DFT results

Zr<sub>2</sub>NbGe<sub>6</sub> (C222, No. 21) (in the unit cell of Ta<sub>2</sub>NbGe<sub>6</sub>) was studied in PBE, where its ⟨d<sub>NN</sub>⟩ equals 2.668 Å and its avg. NN distance at the Zr site (10 neighbors) equals 2.817 Å.